We ran LDA on tetragonal Rb2VCl2Br4 in I4/mmm (spins 120° spiral) and found that its magnetic moment is 0.00 μB/atom.
We ran v2-sregTM on orthorhombic intermetallic MnFe3Pt3Ni in Pmm2 and found that its magnetic moment is 1.74 μB/atom.
We ran LDA on TiMn2S6 in C2/m (at 2 GPa) and found that its magnetic moment is 0.57 μB/atom.
When rhombohedral BaFeCoP2O8 in R3 is calculated with PBEsol, the magnetic moment is 0.54 μB/atom.
When triclinic K2H4CoS2O10 in P-1 is calculated with PBEsol+U, the magnetic moment is 0.16 μB/atom.
We ran PBEsol on orthorhombic MnNF in Pmn21 (at 4 GPa) (remark: doubtful: it relaxed to a cell whose proportions differ from the given one's by over 8%) and found that its magnetic moment is 0.00 μB/atom.
We ran rMGGAC on hexagonal intermetallic NbMnIn in P63/mmc and found that its magnetic moment is 0.88 μB/atom.
We ran PBEsol on LiMnPO in Pmma and found that its magnetic moment is 0.00 μB/atom.
We ran PBEsol on trigonal BaFeSbO6 in P312 (spins ferromagnetic) and found that its magnetic moment is 0.33 μB/atom.
When trigonal intermetallic NiCu5Al4 in P3m1 is calculated with HISS, the magnetic moment is 0.12 μB/atom.
When corundum-type V2O3 in R-3c is calculated with WC, the magnetic moment is 0.50 μB/atom.
When triclinic calcium aluminum chromium fluoride (Ca2AlCrF10) in P-1 (at 6 GPa) is calculated with r2SCAN, the magnetic moment is 0.21 μB/atom.
We ran PBEsol on orthorhombic intermetallic Fe7Ni in Pmmm (-0.75% biaxial strain in the (001) plane) and found that its magnetic moment is 2.11 μB/atom.
We ran PBEsol+U+SOC on rhombohedral rubidium praseodymium sulfide (RbPrS2) in R-3m (+1.5% biaxial strain in the (0001) plane) and found that its magnetic moment is 0.48 μB/atom.
We ran HSE06 on GdOH in R-3m (+3% biaxial strain in the (0001) plane, other dimensions held) and found that its magnetic moment is 2.33 μB/atom.
When triclinic cobalt aluminum indium oxide (Co2AlInO8) in P-1 (spins alternating (010) planes) is calculated with r2SCAN, the magnetic moment is 0.00 μB/atom.
We ran r2SCAN on U3Si2B2 in I4/mmm and found that its magnetic moment is 0.42 μB/atom.
We ran LDA on L10-ordered MnGa (+2% uniaxial strain along [110]) (remark: not the ground state) and found that its magnetic moment is 0.00 μB/atom.
We ran HSE06 on orthorhombic silver iron tin selenide (AgFeSnSe4) in Imma and found that its magnetic moment is 0.14 μB/atom.
When CoPt5 in P4/mmm is calculated with PBEsol+SOC, the magnetic moment is 0.45 μB/atom.
We ran r2SCAN on CsRb2IrO4 in I-4m2 and found that its magnetic moment is 0.25 μB/atom.
We ran PBEsol+U on orthorhombic Cs2CuMnI5Cl in Fmm2 (spins parallel) and found that its magnetic moment is 0.40 μB/atom.
When rhombohedral aluminum vanadium chromium nitride (Al2VCr2N5) in R3m (on the lattice of Hf2VCr2N5) is calculated with PBEsol (remark: doubtful), the magnetic moment is 0.40 μB/atom.
When trigonal lanthanum iridium cobalt oxide (LaIrCoO6) in P312 (at 2 GPa) is calculated with optB88-vdW, the magnetic moment is 0.28 μB/atom.